Simulation summary

In the lab, Tb (P63/mmc) shows an ordered moment of 9.5 μB (hcp, for Tb, neutron diffraction). We ran DFT-HSE06 on α-elemental terbium (remark: 4f moments left out) and found that its spin contribution to the Tb magnetic moment is 0.39 Bohr magnetons.

When TbO2 (Fm-3m) is measured, the ordered moment is 6.25 μB (for Tb). We ran r²SCAN+rVV10 on fluorite-type terbium(IV) oxide (4f electrons treated as valence) and found that its spin contribution to the Tb magnetic moment is 6.41 Bohr magnetons.